Computed values

An O vacancy holding one H (charge 0; as H on metal; the missing O was bonded to 2 Ga and 1 Zn; nearest metals Ga at 1.9 Å, Ga at 2.0 Å, Zn at 2.3 Å, Ga at 3.2 Å and Ga at 3.3 Å) in a-GaZnO (Ga:Zn = 5:1) was studied in DFT-HSE06 (remark: not checked against measurements; a learned potential made the glass; it may ionize in a larger cell), where its E_q − ½(E_(q−1) + E_(q+1)) (> 0: charge state q never stable) equals 1.09 eV.